Calculated properties

At the ωB97M(2)//PBE0-D3(BJ) level, the gas-phase reaction SiF3(OMe) → SiF2(OMe) + F shows a bond dissociation enthalpy at 298 K of 678.2 kJ/mol.

According to ωB97M-V//PBE0-D3(BJ), the gas-phase reaction InMe2(NH2) → InMe(NH2) + Me (remark: not checked against measurements) has a bond dissociation enthalpy at 298 K of 272.8 kJ/mol, a ΔG (298 K, 1 bar) of 226 kJ/mol, a ΔG (500 K, 1 bar) of 191 kJ/mol and a ΔG (700 K, 1 bar) of 157 kJ/mol.

At the PBE0-D3(BJ) level, the gas-phase reaction SiH3(OiPr) → SiH2(OiPr) + H shows a bond dissociation enthalpy at 298 K of 364.3 kJ/mol and an entropy of reaction at 298 K and 1 bar of 116 J/(mol K).

According to ωB97M-V//PBE0-D3(BJ), the gas-phase reaction Ga(dmamp) → Ga + dmamp (dmamp: 1-dimethylamino-2-methyl-2-propoxo) (remark: not checked against measurements) has a bond dissociation enthalpy at 298 K of 424.5 kJ/mol, a ΔG (298 K, 1 bar) of 383 kJ/mol, a ΔG (500 K, 1 bar) of 353 kJ/mol and a ΔG (700 K, 1 bar) of 323 kJ/mol.